Simulation summary

Within DFT-r2SCAN, the (102) surface of Ba2TmCu3O6 [P4/mmm] (ending in O (out of CuO) over Tm) is found to have a work function of 4.38 eV. L12 PdCu3 (100) (terminated by 2 Cu, with PdCu beneath) was studied in DFT-r2SCAN, where its work function equals 4.56 eV. Within DFT-r2SCAN, the (001) surface of Y3MnB7 [Cmcm] (ending in Y over B) is found to have a work function of 2.94 eV. NiFe5O8 (01-12) [R-3m, No. 166] (terminated by half a plane of Fe, with Fe2O4 beneath) was studied in DFT-r2SCAN, where its work function equals 4.33 eV. Within DFT-r2SCAN, the (001) surface of Sr2Pt3AuGa4 [P-4m2] (ending in half a plane of Sr over Pt) is found to have a work function of 2.35 eV. Within DFT-r2SCAN, the (101) surface of Sc5Ir4Ag [P4/mmm] (ending in ScIr over ScIr and ScAg) is found to have a work function of 3.71 eV. TiWN2 (100) [P4/mmm, No. 123] (terminated by half a plane of WN, with TiN beneath) was studied in DFT-r2SCAN, where its work function equals 3.83 eV. The (10-10) surface of Ag2CrO2 [P-3m1] (ending in AgO over Cr) was studied in DFT-r2SCAN, where its work function equals 4.55 eV. Within DFT-r2SCAN, Mg3Ti2Al18 (100) [Fd-3m, No. 227] (terminated by 4 Al, with Al beneath) is found to have a work function of 4.20 eV. Within DFT-r2SCAN, D022-TiGa3 (001) (terminated by 2 Ga, with TiGa beneath) is found to have a work function of 4.56 eV. In the lab, Mo2C (phase not stated) shows a work function of 4.74 eV. A (100)-oriented surface of dimolybdenum carbide (Mo2C) [Pnnm, No. 58] (terminated by 2 Mo, with C beneath) was studied in DFT-r2SCAN, where its work function equals 4.51 eV. Within DFT-r2SCAN, Sc6Ni5 (001) [Immm, No. 71] (Sc2Ni-terminated, with Sc2Ni and Ni beneath) is found to have a work function of 3.34 eV. Tb16B4Br23 (110) [C2/m, No. 12] (terminated by 6 Br (out of 9 Br), with 5 Tb beneath) was studied in r2SCAN+rVV10, where its work function equals 4.59 eV. Within DFT-r2SCAN, Fe6GaGe (112) [P4/mmm, No. 123] (Fe6GaGe-terminated, with Fe6GaGe beneath) is found to have a work function of 4.68 eV. Within DFT-r2SCAN, YNi4Al8 (110) [I4/mmm, No. 139] (YNi2-terminated, with 2 Al beneath) is found to have a work function of 3.20 eV. Within DFT-r2SCAN, the (001) surface of BaPdGe3 [I4mm] (ending in half a plane of Ba over Pd) is found to have a work function of 1.63 eV.